Formula & Functional & Charge on Sn in the first product from Hirshfeld population analysis [e] & Br–H internuclear separation for the new bond in the second-listed product [Å] & BO_Mayer(Br–H) of the new bond in product 2 & Hirshfeld charge of the bromine atom in the second product [e] \\
\hline
gas-phase reaction between Sn(CH$_{3}$)$_{4}$ and atomic Br yielding Sn(CH$_{2}$)(CH$_{3}$)$_{3}$ and HBr by abstraction & ωB97X-D3(BJ) & 0.51 & 1.42 & 0.99 & -0.10 \\